DFT results

Task: estimate the PET-OMAD-S (machine-learned potential) result for Pb₂Cd₂SbPAs₂ (space group P1, #1).
Answer: Hill shear modulus 15.76 GPa, aggregate Young's modulus Y (VRH) 42.06 GPa, Poisson's ratio from the Hill-averaged bulk and shear moduli 0.335, longitudinal sound velocity vl (polycrystalline) 3.122 km/s, polycrystalline transverse sound velocity 1.556 km/s and elastic Debye temperature θD 167.2 K

Task: estimate the HSE03+SOC result for ZrCo3Ge2Si2 (space group Pm).
Answer: computed electronic band gap 0.00 eV

Q: What does HSE give for ordered Hf₀.₅Ti₀.₅O₂ (space group P-42₁m, #113) ((001) in-plane biaxial strain of -1.6%)?
A: The computed lowest direct bandgap is 4.120 eV.

Task: estimate the GGA-PBEsol result for GaNi₂BiO₆ (space group R3, #146) ((11-20) in-plane biaxial strain of -1.2%).
Answer: magnetic moment per atom 0.19 Bohr magnetons per atom

Q: What does GW (G₀W₀@r2SCAN) give for Zn₃Cd₂Mg₂S₇ (space group Cm, #8)?
A: The computed electronic band gap is 3.43 eV.

Task: estimate the GGA-PBEsol result for Al₂InScO₆ (space group P-3m1, #164).
Answer: elastic Debye temperature θD 677.2 K

Q: What does GGA-PBEsol give for CoTa (space group P4/nmm, #129) (in the unit cell of TaRh)?
A: The mean density of states in a window of roughly ±0.2 eV centred on EF is 1.324 states/eV per atom, the mean carrier speed at the Fermi energy is 2.262 10⁵ m/s, the degree of spin polarisation around EF is -52.76 % and the highest spin magnetic moment among all atomic sites is 0.698 μ_B.

Task: estimate the GGA-PBEsol result for ordered Ga₀.₅Al₀.₅As (space group Cm, #8).
Answer: E_f -0.36 eV per atom

Q: What does PET-MAD-S 1.6+D3(BJ) (machine-learned potential) give for Cd₃HgS₃Te (space group P3m1, #156)?
A: The average volume per atom is 27.3 A^3/atom.

Task: estimate the DFT-LDA result for phosphorus (space group R-3m, #166) (ε_[0001] = -1.2%, uniaxial).
Answer: computed electronic band gap 1.21 eV
As measured, unstrained P (black phosphorus, Cmce) has a band gap of 0.3 eV (bulk).

Task: estimate the r²SCAN result for Cu3InO6 (space group Cmmm) (remark: doubtful).
Answer: average volume per atom 10.5 A^3/atom

Q: What does PET-OMAD-S (machine-learned potential) give for A15 IrNb₃ (ε_[111] = +1%, uniaxial)?
A: The E(ε) − E(0) is 1.049 meV per atom and the stress along the uniaxial loading direction (positive for tension) is 1.945 GPa.